First-principles data

* isolated Au atom on bare Si(100) with tilted surface dimers in p(2×2) order, unreacted with the surface: DFT (PBEsol) (remark: the same calculation in r2SCAN+rVV10 missed its lab check; may include a change of the surface itself) energy gain on adsorption of an isolated atom, E(slab) + E(free atom) − E(adatom/slab) 3.59 eV